Simulation summary

Ti5Si3(0001)/Si0.5Ge0.5(111) interface with As substituted for Ge or Si, 1.88×10¹⁴ cm⁻²
functional: r2SCAN
remark: another sort of site lies lower; an idealized interface; this method failed its lab check
shift of the electron barrier (doped less clean): -0.01 eV

amorphous Sr0.7Al0.3O1.15/GaN stack
functional: r2SCAN with hybrid band edges
remark: a learned potential made the glass
hole barrier: 0.627 eV